DFT results

Pb$_{4}$CdS$_{3}$Se$_{2}$ (R3m, No. 160), (11$\bar{2}$0) face, thickness t = 4.2 Å by HSE06 → EA 2.8 eV
Si$_{3}$CSn$_{2}$ (Cm, No. 8), (0 1 0) face, thickness t = 3.8 Å by HSE06 → EA 3.9 eV
BaAgSbSe$_{3}$ (P2$_{1}$/m, No. 11), (0 1 0) face, thickness t = 12.7 Å by optPBE-vdW → EA 3.6 eV
zinc tungsten oxide (Zn$_{2}$WO$_{4}$) (C2/c, No. 15), (0 0 1) face, thickness t = 10.8 Å by r2SCAN (remark: doubtful: the cells may differ in a second way, such as a distortion that only some of them made, so their differences needn't come from the stated change) → EA 3.3 eV
MgCN$_{2}$ (Pnma, No. 62), (0 1 0) face, thickness t = 8.1 Å by r2SCAN+rVV10 → EA 1.6 eV
ordered Mg$_{0.2}$Cd$_{0.2}$Hg$_{0.6}$Te (Imm2, No. 44), (0 1 0) face, thickness t = 9.2 Å by PBEsol → EA 4.2 eV
AgIn2Te3I (Cm), (010) surface, 11.1 Å film by MS-PBEl → EA 4.1 eV
LiTiSi$_{2}$O$_{6}$ (C2/c, No. 15), (0 0 1) face, thickness t = 7.4 Å by r2SCAN → EA 4.5 eV